Simulation summary

Calculations on cubic ordered Sn0.25Si0.75C (No. 215) (+1% [111] uniaxial strain, lateral dimensions fixed) with PBEsol yield an energy relative to the unstrained cell of 1.564 meV/atom and a uniaxial stress, positive in tension of 4.404 GPa.
With r2SCAN, we obtain for a sheet of Hf2Zr3S10 (-1.2% biaxial strain in its plane) an energy relative to the unstrained cell of 3.364 meV/atom and a mean in-plane stress, positive in tension of -1.218 N/m.
With PET-OMAD-S (machine-learned potential), we obtain for rutile-type ruthenium(IV) oxide (under biaxial strain of +2% in the (001) plane) an energy relative to the unstrained cell of 9.983 meV/atom and a mean in-plane stress, positive in tension of 7.715 GPa.
With PBE, we obtain for monoclinic Ag8YK (No. 12) (under biaxial strain of -4.5% in the (001) plane, other dimensions fixed) (remark: doubtful) an energy relative to the unstrained cell of 41.71 meV/atom.
Calculations on monoclinic ordered Mg0.2Zn0.8O (No. 8) (under biaxial strain of +1% in the (100) plane, other dimensions fixed) with rigid-ion Morse (force field) yield an energy relative to the unstrained cell of 2.321 meV/atom and a mean in-plane stress, positive in tension of 3.095 GPa.
Calculations on orthorhombic ordered Ga0.75Al0.25Sb (No. 38) (+2% [010] uniaxial strain, lateral dimensions fixed) with LDA yield an energy relative to the unstrained cell of 3.339 meV/atom and a uniaxial stress, positive in tension of 1.945 GPa.
With SevenNet-l3i5 (machine-learned potential), we obtain for trigonal Sn3GeSi2 (No. 156) (under biaxial strain of +1% in the (10-10) plane) an energy relative to the unstrained cell of 1.527 meV/atom and a mean in-plane stress, positive in tension of 0.862 GPa.
Calculations on 8H-zinc sulphide (under biaxial strain of -1% in the (0001) plane) with Stillinger-Weber (force field) yield an energy relative to the unstrained cell of 1.401 meV/atom and a mean in-plane stress, positive in tension of -1.216 GPa.